First-principles data

[DFT (PBEsol)] clean Si(001)-2×1, band of the wag of GeH2 bonded to Ge (one mode per cell) at the reacting site after the step Ge2H6(g) → Ge2H5* + H* (at neighbouring atoms of two dimers in one row (bare Si and bare Ge)), 2.4 nm² cell (remark: the product may have lower forms): harmonic frequency = 471 cm^-1
[r²SCAN+rVV10] Si4O5N2 in non-crystalline form, reaction Si-N + HCl → Si-Cl + H-N of one molecule with one Si-N bond, at one 1.75 Å bond picked for a low transition state, with the attacked Si bonded to 2 O and 2 N, and the leaving N to 3 Si at angles of 115° and 129° to the bond, with the molecule beside it, before it reacts (remark: a learned potential made the glass): separation between the Si under attack and the departing N = 1.75 Å, internuclear distance r between the attacked silicon and the chlorine of the attacking molecule = 3.56 Å, interatomic distance between the reacting molecule's Cl and the migrating H = 1.30 Å, N(leaving)–H(transferred) distance = 3.79 Å
[r²SCAN+rVV10] perovskite SrZrO3 with 1 Al substituting for Zr and 1 H interstitial per 8 formula units, most stable of the configurations tested, unstressed, P1 space group (remark: not checked against measurements): fraction of O character at the top of the valence band = 0.96, proportion of the conduction band edge derived from zirconium states = 0.81, proportion of the conduction band edge derived from strontium states = 0.10, proportion of the conduction band edge derived from oxygen states = 0.08
[PBEsol ΔSCF on r²SCAN+rVV10 geometries] Ge(100)-p(2×2) (clean, buckled dimers), Ti atom (in Cl3Ti; bonded to 3 Cl, and to 2 Ge of the surface) of the adsorbed product of the step TiCl4 → TiCl3* + Cl*, coverage = 0.78/nm2 (remark: its lab check passed, but had no case like this; its calibration, in a metal, may not carry over; the product may have lower forms; less sure, as electrons probably drifted into a level that the hole pulls down; less sure for a transition metal in a compound): Ti 2p3/2 binding energy (referenced to the vacuum level of the adsorbate-free surface, calibrated to one measured line) = 460.31 eV